Crystal	Space group	Functional	Result
Ga3GdO6	R3, No. 146	MGGAC	largest spin moment on one atom 6.795 μB
chalcopyrite BeCN2	-	RPA@r²SCAN	energy of formation -0.45 eV/atom